DFT results

Calculations on monoclinic ScLuCl₄Br₂ (space group C2) with HSE06+D3(BJ) (remark: doubtful: it includes the strain energy of another functional's geometry) yield an energy of mixing ΔE_mix (reference states: ScCl₂Br and LuCl₂Br, both in space group C2/m) of 1.607 meV/atom.